Formula  Symmetry  System  Method  (+/0) thermodynamic transition level above the valence band edge [eV]  (+/0) thermodynamic transition level below the conduction band edge [eV]
Bi2O2Se  C2/c  F on Se's site  HSE06 hybrid DFT  1.61  0.00